First-principles data

r2SCAN ΔSCF on r2SCAN+rVV10 geometries predicts that an I atom (bonded to Ti, and to Si of the surface; one of 3 alike) of intact adsorbed TiI4 on bare Si(100), with buckled dimers (p(2×2)) (coverage 0.85 per nm²) (remark: its lab check passed, but had no case like this; at best metastable, as a reacted form is lower; less sure, as electrons probably drifted into a level that the hole pulls down) has an I 3d5/2 core ionization energy (relative to the vacuum level of the surface with no adsorbate, calibrated using one experimental peak) of 625.15 eV.
HSE06 ΔSCF on r2SCAN+rVV10 geometries predicts that an I atom (in H2ISi; bonded to Si, and to La of the surface) of reacted SiH2I2 (split into H2ISi (on La and O) and I (on La)) on clean hexagonal La$_2$O$_3$(0001) (coverage 0.83 × 10¹⁴ cm⁻²) (remark: its lab check passed, but had no case like this; other products may be lower; a little less sure, as it converged slowly) has an I 3d5/2 core ionization energy (relative to the vacuum level of the surface with no adsorbate, calibrated using one experimental peak) of 625.18 eV.
r2SCAN ΔSCF on r2SCAN+rVV10 geometries gives an I atom (bonded to 3 Rh of the surface) of reacted TiI4 (split into I3Ti (on Rh) and I (on Rh)) on bare Rh(111) (coverage 1.01 per nm²) (remark: its lab check passed, but had no case like this; other products may be lower) an I 3d5/2 core-level binding energy relative to E$_F$ (calibrated against one experimental peak) of 619.70 eV.
r2SCAN ΔSCF on r2SCAN+rVV10 geometries predicts that an I atom (in I2Ti; bonded to Ti; accepting an H bond from O; one of 2 alike) of the adsorbed product of the step O-H* + O-TiI3* → (O)2TiI2* + HI (earlier: TiI4 binds at O-H and loses I as HI) on hydroxylated anatase TiO$_2$(001) slab with 4.7 terminally bound OH per nm² of surface (coverage 0.78 × 10¹⁴ cm⁻²) (remark: its lab check passed, but had no case like this; the real surface's full reconstruction is left out; the product may have lower forms) has an I 3d5/2 core ionization energy (relative to the vacuum level of the surface with no adsorbate, calibrated using one experimental peak) of 625.05 eV.
PBEsol ΔSCF on r2SCAN+rVV10 geometries predicts that an I atom (in H2ISi; bonded to Si, and to In of the surface) of reacted SiH2I2 (split into H2ISi (on In and P) and I (on In)) on bare InP(110) (coverage 0.68 per nm²) (remark: its lab check passed, but had no case like this; other products may be lower) has an I 3d5/2 core ionization energy (relative to the vacuum level of the surface with no adsorbate, calibrated using one experimental peak) of 625.44 eV.
r2SCAN ΔSCF on r2SCAN+rVV10 geometries predicts that an I atom (in H2ISi; bonded to Si, and to Al of the surface) of reacted SiH2I2 (split into H2ISi (on Al and N) and I (on Al)) on clean AlN(10$\bar{1}$0) (coverage 1.08 × 10¹⁴ cm⁻²) (remark: its lab check passed, but had no case like this; other products may be lower) has an I 3d5/2 core ionization energy (relative to the vacuum level of the surface with no adsorbate, calibrated using one experimental peak) of 625.31 eV.
r2SCAN ΔSCF on r2SCAN+rVV10 geometries gives an I atom (bonded to H, and to Cu of the surface) of intact adsorbed HI on bare Cu(111) (coverage 1.14 per nm²) (remark: its lab check passed, but had no case like this; at best metastable, as a reacted form is lower) an I 3d5/2 core-level binding energy relative to E$_F$ (calibrated against one experimental peak) of 620.83 eV.